Simulation summary

According to PBEsol, a neutral Pd vacancy (site 1 of 5) in CrPd14Ag in P4/mmm (32-atom cell) (remark: doubtful) has a total magnetization of the cell of 4.685 μ_B.
According to r²SCAN, Mg(Zr) (6-fold site) in hexagonal ZrO in #189 (1 in 18) has an a of 5.300 Å, a c lattice constant of 3.150 Å, an average distance from the dopant site to its 6 nearest neighbors of 2.210 Å and a lattice volume change on a per-atom basis of -0.745 %.
At the PET-OMAD-S (machine-learned potential) level, LaScIn in #129 shows a ΔHf of -0.3 eV atom⁻¹.
According to r²SCAN, a neutral Ba vacancy in BaNbNiAs2 in I-4m2 (25-atom cell) has a density of states N(E) averaged over approximately EF ± 0.4 eV of 0.557 states/eV per atom.
At the PBEsol level, Ca9Mg9Pd17AuSi18 in R3m shows a density of states N(E) averaged over approximately EF ± 0.4 eV of 0.417 states/eV per atom.
At the HLE17 level, MgSnO2 in Aem2 shows a computed widest gap in the density of states around EF of 2.230 eV and a computed electronic gap between occupied and empty levels of 2.230 eV.
At the r²SCAN level, a (10-10) film of MgPdGa (about 8 Å thick (on the ordered crystal's own axes), with In for the outermost Ga) shows a density of states N(E) averaged over approximately EF ± 0.2 eV of 0.418 states/eV per atom.
At the HSE06 level, a (100) film of Ru5Rh (about 12 Å thick ({10-11} on the underlying hexagonal axes), with Ag for the outermost Ru) shows a density of states N(E) averaged over approximately EF ± 0.2 eV of 0.806 states/eV per atom.